Calculations on C28H16Cu2F8N2O10 (P-1) with r2SCAN+rVV10 yield an in-plane electron mass of 13 m₀, a me* (DOS) of 6.5 m₀, an effective density of states in the conduction band at 300 K of 4.2e+20 per cm³, a splitting between the lowest CB and the next like-spin CB of 0.04 eV, an energy offset to the CBM of the other spin channel of 1.47 eV and a hole mass of 21 m₀.
Calculations on PtTiS4 (P2/m) with r2SCAN+rVV10 yield an in-plane electron mass of 0.57 m₀, a me* (DOS) of 3.0 m₀, an effective density of states in the conduction band at 300 K of 1.3e+20 per cm³, a ΔE to next CB of 0.28 eV, a hole mass of 1.2 m₀ and a hole effective mass parallel to the layers of 1.2 m₀.
Calculations on Pb2US4I (C2/m) with r2SCAN+rVV10 yield an in-plane electron mass of 11 m₀, a me* (DOS) of 9.8 m₀, an effective density of states in the conduction band at 300 K of 7.7e+20 per cm³, a splitting between the lowest CB and the next like-spin CB of 0.07 eV, a hole mass of 0.84 m₀ and a hole effective mass parallel to the layers of 0.67 m₀.
With r2SCAN+U+rVV10, we obtain for V3BrCl7 (Cm) an in-plane electron mass of 4.5 m₀, a me* (DOS) of 7.0 m₀, an effective density of states in the conduction band at 300 K of 4.6e+20 per cm³, a splitting between the lowest CB and the next like-spin CB of 0.14 eV, an energy offset to the CBM of the other spin channel of 1.75 eV and a hole mass of 12 m₀.
With r2SCAN+rVV10, we obtain for Na5P3O10·6H2O (P-1) an in-plane electron mass of 0.54 m₀, a me* (DOS) of 0.54 m₀, an effective density of states in the conduction band at 300 K of 9.9e+18 per cm³, a ΔE to next CB of 1.41 eV, a DOS effective mass m*_DOS (holes) of 25 m₀ and a 300 K effective density of valence-band states NV of 3e+21 per cm³.
With r2SCAN+rVV10, we obtain for TaOI2 (C2/m) an in-plane electron mass of 0.63 m₀, a me* (DOS) of 1.1 m₀, an effective density of states in the conduction band at 300 K of 2.9e+19 per cm³, a ΔE to next CB of 0.39 eV, a hole mass of 1.8 m₀ and a hole effective mass parallel to the layers of 1.6 m₀.
Calculations on ScNpCl6 (C2/m) with r2SCAN+rVV10 yield an in-plane electron mass of 1.8 m₀, a me* (DOS) of 2.0 m₀, an effective density of states in the conduction band at 300 K of 6.8e+19 per cm³, a splitting between the lowest CB and the next like-spin CB of 0.06 eV, an energy offset to the CBM of the other spin channel of 0.16 eV and a hole mass of 7.0 m₀.
With r2SCAN+rVV10, we obtain for PaSe2BrCl (P-1) an in-plane electron mass of 1.9 m₀, a me* (DOS) of 2.8 m₀, an effective density of states in the conduction band at 300 K of 1.2e+20 per cm³, a splitting between the lowest CB and the next like-spin CB of 0.19 eV, an energy offset to the CBM of the other spin channel of 0.37 eV and a hole mass of 4.4 m₀.
With r2SCAN+rVV10, we obtain for HoCl2F (Immm) an in-plane electron mass of 0.74 m₀, a me* (DOS) of 0.97 m₀, an effective density of states in the conduction band at 300 K of 2.4e+19 per cm³, a ΔE to next CB of 1.74 eV, a hole mass of 2.6 m₀ and a hole effective mass parallel to the layers of 3.2 m₀.
Calculations on Rb2CuAlP2 (Ibam) with r2SCAN+rVV10 yield an in-plane electron mass of 0.25 m₀, a me* (DOS) of 0.46 m₀, an effective density of states in the conduction band at 300 K of 7.7e+18 per cm³, a ΔE to next CB of 0.34 eV, a hole mass of 0.63 m₀ and a hole effective mass parallel to the layers of 0.42 m₀.
With r2SCAN+rVV10, we obtain for Ba(H2Se)(SeH)2 (Pmc21) an in-plane electron mass of 0.88 m₀, a me* (DOS) of 0.85 m₀, an effective density of states in the conduction band at 300 K of 2e+19 per cm³, a ΔE to next CB of 0.25 eV, a hole mass of 2.6 m₀ and a hole effective mass parallel to the layers of 2.1 m₀.
With r2SCAN+rVV10, we obtain for Sb2O2(CO3) (Cm) an in-plane electron mass of 0.66 m₀, a me* (DOS) of 0.64 m₀, an effective density of states in the conduction band at 300 K of 1.3e+19 per cm³, a ΔE to next CB of 1.91 eV, a hole mass of 1.7 m₀ and a hole effective mass parallel to the layers of 1.5 m₀.